Computed values

Q: What does r2SCAN+U give for MnO (manganese(II) oxide) (P6<sub>3</sub>/mmc, #194)?
A: The largest altermagnetic band splitting is 0.17 eV, the average altermagnetic spin splitting is 0.021 eV and the energy gain of the most stable altermagnetic configuration over the lowest non-altermagnetic one is 0.2 meV per magnetic atom.

Q: What does r2SCAN+U give for CrLi<sub>2</sub>O<sub>3</sub> (Fddd, #70)?
A: The largest local moment is 1.67 μ_B, the magnetization is 0.00 T and the energy advantage of parallel spin alignment over the best alternative arrangement is -9 meV per magnetic atom.